DFT results

Calculations on Mg3ZnSi2O8 (R-3m) with TASK yield a calculated band gap of 5.82 eV.

Calculations on strontium calcium indium arsenide (SrCa2In2As4) (C2/m) with PET-OMat-S (machine-learned potential) (remark: without LO-TO splitting) yield a top zone-centre optical mode of 210 1/cm.

Calculations on In2Ga2Al3As7 (R3m) with HSE06 yield a calculated smallest direct gap of 1.104 eV.

With PET-OMat-S (machine-learned potential), we obtain for Mg2Be3STe4 (R3m) a lowest optical phonon frequency at Γ (imaginary shown as negative) of 27.49 1/cm.

With r2SCAN, we obtain for Ca4AsSe2Cl (I4/mmm) (remark: doubtful) a direction-averaged hole mass mh (harmonic mean) of 0.613 mₑ.

Calculations on Zr5In3 intermetallic (Cmmm) with r2SCAN yield a formation energy from the elements of -0.33 eV/atom.

With HISS, we obtain for indium tin selenide (In2SnSe5) (P1) an electron effective mass of 0.23 mₑ.

Calculations on Ti2Pt (I4/mmm) with PBEsol+DMFT yield a maximum dynamically screened moment of a d shell in the paramagnetic state of 0.085 Bohr magnetons, a largest instantaneous d-electron local moment of 1.632 Bohr magnetons and a quasiparticle mass enhancement 1/Z of 1.136.

Calculations on strontium calcium telluride (Sr3CaTe4) (Cmmm) with HSE06 yield a maximum zone-centre vibrational frequency of the computational cell of 177.1 1/cm.

With PBEsol, we obtain for MgTlAlSeTe3 (P1) an electron effective mass of 0.30 mₑ.

Calculations on magnesium cadmium zinc sulfide (MgCdZn2S4) (I-42m) with LDA yield a direction-averaged hole mass mh (harmonic mean) of 0.410 mₑ.

With optPBE-vdW, we obtain for Sr2CN2F2 (P-3m1) (+1% uniaxial strain along [1-100], other dimensions held) a calculated band gap of 3.56 eV.

With PBEsol, we obtain for Ba4Ge3O10 (I4/mmm) (+1.5% [110] uniaxial strain) a lowest optical phonon frequency at Γ (imaginary shown as negative) of 63.51 1/cm.

Calculations on Be2Zn4Se2TeS3 (Cm) with r2SCAN yield a volume per atom of 20.2 A^3/atom.

With PBEsol, we obtain for CuZn2Al intermetallic (I-4m2) a formation energy from the elements of -0.03 eV/atom.

With PBEsol, we obtain for vanadium iron antimonide (VFeSb) (F-43m) (-2.4% isotropic strain within the (001) plane) a ρ of 8.345 g/cm^3, an average nearest-neighbor distance ⟨dNN⟩ of 2.454 angstrom, a distance from vanadium to the closest atom in its first coordination shell of 2.454 angstrom, a largest V–ligand distance in the first coordination shell of 2.454 angstrom and a strain perpendicular to the (001) plane of 1.903 %.

Calculations on cesium potassium gold chloride (Cs2K2AuCl3) (P4/mmm) with BEEF-vdW yield a formation energy from the elements of -1.68 eV/atom.

With MACE-MPA-0 (machine-learned potential), we obtain for Rh4Ni2AlIn5 (I4/mmm) a K0 of 139 GPa.

Calculations on La4Ga2N (I4/mmm) with HSE06 yield a D(E) averaged from about 0.2 eV below to about 0.2 eV above EF of 0.493 states/eV per atom.

With r2SCAN+SOC, we obtain for Lu2Pd2Si (Immm) (remark: doubtful) a D(E) averaged from about 0.2 eV below to about 0.2 eV above EF of 0.576 states/eV per atom.

With HSE06, we obtain for PtRh4Au4 (I4/mmm) a calculated band gap of 0.00 eV.

Calculations on Sn3S2I2 (C2/m) with r2SCAN+rVV10 yield a calculated smallest direct gap of 0.838 eV.

Calculations on Cd2ZnS2Te (I-4m2) with r2SCAN yield a calculated band gap of 1.04 eV.

With PBEsol, we obtain for W3Nb (Ama2) a volume per atom of 16.4 A^3/atom.

With r2SCAN, we obtain for barium strontium tin sulfide (BaSrSn2S4) (P2/m) (cell parameters taken from BaSrSn2Se4) (remark: without LO-TO splitting) a top zone-centre optical mode of 217 1/cm.

With PBEsol, we obtain for YSH (P-6m2) a volume per atom of 14.6 A^3/atom.

As measured, unstrained Ag (phase not stated) has a band gap of 0 eV (a metal, no gap). Calculations on 4H-elemental silver ((0001)-plane biaxial strain: +2%, cell clamped out of plane) with MN12-SX yield a calculated band gap of 0.00 eV.

With PBEsol, we obtain for molybdenum iron indium nitride (MoFe2InN) (P4/mmm) a formation energy from the elements of -0.14 eV/atom.

With PBEsol, we obtain for BaZrP2O8 (P-3m1) (remark: without LO-TO splitting) a top zone-centre optical mode of 1171 1/cm.

With r2SCAN, we obtain for rubidium lithium iridium bromide (Rb2LiIrBr6) (P-3m1) (remark: doubtful) a direction-averaged hole mass mh (harmonic mean) of 2.163 mₑ.

Experiment gives unstrained SnO2 (P42/mnm) a band gap of 3.6 eV (0 K). With HSE06, we obtain for rutile stannic oxide (under uniaxial strain of -4.5% in the [110] direction, other dimensions fixed) a calculated smallest direct gap of 3.309 eV.

Calculations on Hf2V2CN3 (Cmmm) with HISS yield a calculated band gap of 0.00 eV.